Computed values

We ran r2SCAN+SOC on hexagonal La$_2$O$_3$ (remark: doubtful) and found that its hole effective mass (harmonic mean over directions) is 1.956 m₀.
We ran mTASK on Sr$_2$GaNbO$_6$ [I4/m, #87] (remark: doubtful) and found that its hole effective mass (harmonic mean over directions) is 1.423 m₀.
We ran r2SCAN+SOC on C$_4$H$_7$BrClNS$_2$ [Cc, #9] (remark: doubtful) and found that its hole effective mass (harmonic mean over directions) is 6.819 m₀.
When AgHS [Aem2, #39] is calculated with LDA, the hole effective mass (harmonic mean over directions) is 0.489 m₀.
We ran r²SCAN on CsLiTeBr$_4$Cl$_2$ [C2, #5] (at 8 GPa) and found that its hole effective mass (harmonic mean over directions) is 0.780 m₀.
We ran LAK on Sn$_2$SiSSe$_5$ [P3m1, #156] and found that its hole effective mass (harmonic mean over directions) is 0.599 m₀.
When Hf2Pt3SSe9 [Cm] is calculated with rev-vdW-DF2 (remark: doubtful: the gap is so narrow that the bands may be inverted), the hole effective mass (harmonic mean over directions) is 0.677 m₀.
We ran LDA on monoclinic Ag$_2$CO$_3$ (remark: doubtful) and found that its hole effective mass (harmonic mean over directions) is 1.260 m₀.
We ran r²SCAN on ZnAlAsSe [R3m] and found that its hole effective mass (harmonic mean over directions) is 0.283 m₀, its isotropic shear modulus μ (Hill approximation) is 37.53 GPa, its Young's modulus (Voigt–Reuss–Hill average) is 95.50 GPa, its single-crystal elastic constant C11 is 127.5 GPa and its single-crystal elastic constant C12 is 44.70 GPa.
When Fr$_9$SbP$_2$ [Immm, #71] is calculated with r²SCAN (remark: doubtful), the hole effective mass (harmonic mean over directions) is 0.982 m₀.
We ran HSE06 on CsFeF6 [R-3] and found that its hole effective mass (harmonic mean over directions) is 5.804 m₀ and its largest atomic spin magnetic moment is 2.761 μB.
We ran rVV10 on GeCl$_3$F$_3$Si [C2/m, #12] (at 3 GPa) and found that its hole effective mass (harmonic mean over directions) is 1.299 m₀.